Calculations on La3Tl (Pm-3m) with r2SCAN meta-GGA yield a D(EF) with spin-orbit interaction of 1.12 per eV per atom.

Measurements on TiOBr (Pmmn) find a band gap of 1.65 eV. Calculations on titanium oxybromide (Pmmn) with HSE06 hybrid DFT yield a calculated electronic band gap of 2.2 eV.

With r2SCAN+rVV10 shifted to the HSE06 gap, we obtain for C8H9NO2 (P2_1/c) a static index of refraction (electronic only) of 1.83, an ε_inf of 3.35, an optical constant n at 589 nm of 1.90, a double refraction at long wavelengths of 0.442, an optical anisotropy Δn (589 nm) of 0.515 and a νd of 15.

With r2SCAN+rVV10, we obtain for C6H12Cl2MnN4O2 (P21/c) a largest spin magnetic moment in an atom-centered sphere of 4.23 μB, a mean spin-splitting energy over the uppermost 1 eV of the occupied bands of 0.001 eV, an average spin splitting in the lowest 1 eV of unoccupied states of 0.010 eV and an E(best non-AM order) − E(best AM order) of 0.0 meV per magnetic atom.